Co2Rh in P-3m1, trigonal by SevenNet-0 (machine-learned potential) => bulk elastic modulus 215 GPa
Na4Mg4SbP3 in Cm by PBEsol => bulk elastic modulus 26 GPa